We ran DFT (LDA) on Sn-site Bi ($\mathrm{Bi_{Sn}}$) (site 1 of 4) in Ag$_{11}$NiSn$_4$ [Pmm2] (sublattice concentration 1/8) and found that its mean density of states in a window of roughly ±0.4 eV centred on E$_F$ is 0.332 states/eV per atom.
We ran N12 on O substituting for N in Ti6N [P-31m] (1 in 4) (remark: doubtful: it includes the strain energy of another functional's geometry) and found that its substitutional energy is -2.05 eV.
When Al$_2$O$_7$Si$_2$ (010) [P2$_1$/c] (thickness t = 14.0 Å) is calculated with LAK (remark: doubtful: it includes the strain energy of another functional's geometry), the specific surface energy is 1.25 J/m2.
When GdKTe$_4$ (100) [P4/nbm] (thickness t = 13.5 Å) is calculated with DFT-PBEsol, the magnetic moment per atom is 1.17 μB per atom.
We ran DFT-PBEsol on Ge$_2$Ta$_3$ [P4/mbm] and found that its volume per atom is 16.2 Å³ per atom.
We ran DFT-PBEsol on the (100) surface of LaTaGe [P4/nmm] (6.1 Å film) and found that its specific surface energy is 1.70 J/m2.
When Co$_3$Rh$_2$ (101) [I4/mmm] (thickness t = 5.1 Å) is calculated with DFT-PBEsol, the calculated band gap E$_g$ is 0.00 eV.
We ran DFT-r2SCAN on a (100) film of Sc4GeS3 (about 8 Å thick) and found that its work function φ is 3.22 eV.
We ran DFT-r2SCAN on a (10-10) film of Hf6CuTe2 (about 13 Å thick (on the ordered crystal's own axes), with Ti for the outermost Hf) (remark: doubtful: the cells may be in different spin or electronic states, so their differences needn't come from the stated change) and found that its mean density of states in a window of roughly ±0.2 eV centred on E$_F$ is 0.612 states/eV per atom.
We ran rev-vdW-DF2 on an isolated sheet of S$_{10}$SnW$_4$ [Cm] (layer number N = 1) and found that its VBM depth below vacuum is 5.66 eV.
When Sb$_3$Sc$_2$Y [I4/mmm] is calculated with DFT-HSE06, the mean density of states in a window of roughly ±0.2 eV centred on E$_F$ is 0.101 states/eV per atom.
When a neutral P vacancy in KInP [C2/m] (36-atom cell, from the pure elements) is calculated with DFT-r2SCAN (remark: doubtful), the defect formation enthalpy ΔH$_f$ is 2.15 eV.